First-principles data

Fr₂ZnF₄ (I4/mmm, #139), S-on-F substitution (SF) (next to 1 Zn), 1 in 20 by r2SCAN meta-GGA -> lattice constant a 4.386 Å, c-axis lattice parameter 15.25 Å, mean separation between the doped site and its nearest neighbour (NN) 2.258 Å, relative change in volume per atom 4.967 %
LaIr₂GeSi (I4mm, #107) by HSE06 hybrid DFT -> calculated band gap Eg 0.0 eV